DFT results

Crystal; System; Theory; Remark; Isotropic ⁷³Ge hyperfine coupling a [MHz]; Axial ⁷³Ge hyperfine coupling b (A∥ = a + 2b) [MHz]
quartz-type germanium(IV) oxide; Al_Ge center, charge 0, spin 1/2, about C1 symmetry, nucleus: Ge with 4 O at 1.72 to 1.82 Å, 1.82 Å from the atom with the most spin; hybrid DFT (HSE06); "HSE06, which gave the structure, may spread the hole too far; the isotropic part lacks core polarization"; 14.5; 0.37